Simulation summary

r2SCAN run on amorphous GaZnO_x (Ga/Zn = 1/5), Zn atom (bonded to 4 O; 3.54 Å from the defect) at interstitial H (charge -1; as H on metal; nearest metals Zn at 1.7 Å, Zn at 1.7 Å, Zn at 2.2 Å, Zn at 2.8 Å and Zn at 3.4 Å) (remark: such values missed their lab check; a learned potential made the glass; usually not the lowest form at this charge) finished: nuclear quadrupole coupling constant C_Q of ⁶⁷Zn = 16.3 MHz, quadrupolar asymmetry parameter ηQ = 0.47
ωB97M-V//ωB97X-D3(BJ) run on vapor-phase ligand metathesis of NbI5 with BCl3 giving NbClI4 and BCl2I (remark: not checked against measurements) finished: H(TS) − ΣH(isolated starting reactants) at 298 K for step 2 of 2 on the singlet path = 20.9 kJ mol⁻¹